Simulation summary

[PBEsol on HSE06 geometries] α-GaN, defect pair of P at the N position and the Be interstitial, charge +1, spin 1/2, about Cs symmetry, nucleus: Ga with 4 N at 1.93 to 2.02 Å, 3.74 Å from the atom with the most spin, mean of 2 alike (remark: this charge is never the stable one): quadrupole coupling eQVzz/h of ⁶⁹Ga = 24.3 MHz, net spin on the atom (in its Voronoi cell) = 0.011 electrons
[r²SCAN ΔSCF on r²SCAN+rVV10 geometries] SiO2(101) (α-cristobalite, single SiOH: 4.9 nm⁻²), C atom (in C2H6AlO; bonded to 3 H and Al) of the adsorbed product of the step O-AlMe2* + N2O → O-AlMe(OMe)* + N2 (earlier: AlMe3 monomer binds at O-H and loses Me as CH4), areal coverage of 0.61 per square nanometer (remark: its lab check passed, but had no case like this; the product may have lower forms): core-level C 1s binding energy (from the vacuum level of the adsorbate-free surface, calibrated to one measured line) = 289.09 eV
[PBEsol + non-self-consistent spin-orbit coupling on rescaled r²SCAN geometries] OsSi (space group Pm-3m), substrate-free layer, 3.95 nm thick, parallel to the (110) plane, at 300 K, for charge transport in the [001] direction in a slab of 19 atomic planes (remark: not checked against measurements): ballistic conductance per width = 19.8 G₀/nm, ballistic conductance per cross-sectional area = 0.388 ×10¹⁵ S/m², ratio to the bulk's ballistic conductance per area = 1.09, ratio to the bulk's conductivity (at the same constant relaxation time) = 0.752
[LAK on r²SCAN geometries] Zn2SnO4 (P4122) with 12.5% of the Sn sites occupied by Ti (1.5×10²¹ cm⁻³), periodic dopants in the neutral charge state, lattice vectors of the r2SCAN-relaxed undoped host, spin-orbit effects omitted (remark: not checked against measurements): mean energy of the second-lowest Ti d level in the conduction band (above the valence band edge) = 5.78 eV, bottom of the second-lowest Ti d level in the conduction band (above the valence band edge) = 5.38 eV, top of the second-lowest Ti d level in the conduction band (above the valence band edge) = 6.22 eV, filling of the second-lowest Ti d level in the conduction band = 0.0 %, share on Ti of the second-lowest Ti d level in the conduction band = 44 %
[r²SCAN+rVV10] erbium-doped Hf0.5Zr0.5O2 in the polar Pca2_1 phase, Er on 6.25% of cation sites with compensating V_O on 1.56% of O sites, epitaxially strained to the (111) plane of the polar phase at 0% biaxial strain, in its own lowest-energy orientation, single Hf15Zr15Er2O63 SQS: effective coordination number of O = 3.4, mean bond length of O = 2.140 Å
[r²SCAN ΔSCF on r²SCAN+rVV10 geometries] bare Ge(100), with buckled dimers (p(2×2)), C atom (bonded to O and Co; one of 5 alike) of intact adsorbed dicobalt hexacarbonyl tert-butylacetylene, coverage 0.78 per nm² (remark: its lab check passed, but had no case like this; partly dissociated, with a bond stretched by over 18%; less sure, as electrons probably drifted into a level that the hole pulls down): core-level C 1s binding energy (from the vacuum level of the adsorbate-free surface, calibrated to one measured line) = 291.98 eV
[DFT (r2SCAN)] RhSi (space group Pnma), I bound to the Si vacancy, I coordinated by 6 Rh and 4 Si (remark: not checked against measurements; the lowest interstitial has a host atom off its site, which may take a high barrier to reach; the small cell strains the interstitial, raising its energy): binding energy of interstitial I to the vacancy (positive if they attract, without zero-point energy) = 5.30 eV, binding energy of interstitial I to the vacancy (positive if they attract, with zero-point energy) = 5.30 eV
[TASK on r²SCAN geometries] 4H-SiC (space group P6₃mc) in which Be replaces 6.25% of the C atoms (3.0×10²¹ cm⁻³), dopants: neutral and periodic, site: quasi-cubic, neighbors: 4 Si, lattice: undoped r2SCAN, site symmetry: 3m, SOC: off (remark: not checked against measurements; another form is close in energy, and other methods may prefer it; the valence band edge is ill-defined): calculated mean energy of the minority-spin Be p level in the gap (above the valence band edge) = 0.75 eV, calculated bottom of the minority-spin Be p level in the gap (above the valence band edge) = 0.18 eV, calculated top of the minority-spin Be p level in the gap (above the valence band edge) = 1.03 eV, filling of the minority-spin Be p level in the gap = 100 %, share on Be of the minority-spin Be p level in the gap = 28 %
[DFT (r2SCAN)] a-InGaZnO4 (cooling rate 270 K/ps), In atom (bonded to 5 O; 3.77 Å from the defect) at an O vacancy with one H 2.3 Å away (charge -1; as H on metal; the missing O was bonded to 2 In and 2 Zn; the metals nearest to the vacant site are Zn at 1.6 Å, In at 1.8 Å, Zn at 1.9 Å, In at 2.3 Å and Ga at 3.4 Å) (remark: such values missed their lab check, which had only other elements; a learned potential made the glass; it may ionize in a larger cell; metals trap two of the electrons, and in HSE06 such forms are almost never as stable as charge +1; the sign means little, as η is near 1): quadrupole coupling C_Q of ¹¹⁵In = -264 MHz, field-gradient asymmetry η = 0.98
[B3LYP-D4/C-PCM] second transition state (TS2) in the mechanism by which HF cleaves the Ge–O bond of Ge(OH)-OGeOH (a cluster representing GeO) in water, 3 further explicit waters, etchant at 1 mol/L, associative path; at this point: 2 H transfers: Ge-O distance (bond to the leaving group) = 1.906 Å, magnitude of the imaginary frequency = 421 cm-1
[RPBE//rev-vdW-DF2] chlorine transfer from adsorbed SiCl3N(CH3)2 to the Si-terminated HfSi(210) surface (b < c < a setting) to form adsorbed SiCl2N(CH3)2 (remark: the reactant is unbound in this method, so this means little): activation barrier from the adsorbed reactant = 0.24 eV
[r²SCAN with HSE06 band edges] InAlP2 (space group P-4m2), Se on P's site (remark: a further charge may be stable; this method missed its lab check): highest stable charge = 1 e, lowest stable charge = 0.00 e